{"compound": "RuSn2", "space_group": "I4/mcm", "method": "PBEsol+DMFT", "largest persistent d-electron local moment in the paramagnet [μB]": 0.120, "max. d-shell μ_inst [μB]": 1.453, "quasiparticle mass enhancement": 1.136}
{"compound": "Pd2PtAl3", "space_group": "P4/mmm", "method": "SOGGA", "volume per atom [Å³ per atom]": 14}
{"compound": "Ni3Zn", "space_group": "P4/mmm", "method": "DFT-r2SCAN", "volume per atom [Å³ per atom]": 11}
{"compound": "Zn2GaAl3O8", "space_group": "R-3m", "system": "(0001) in-plane biaxial strain of +2.4%", "method": "DFT-PBEsol", "strain-induced change in total energy [meV per atom]": 13.56, "average of the two in-plane principal stresses (tension taken as positive) [GPa]": 9.047}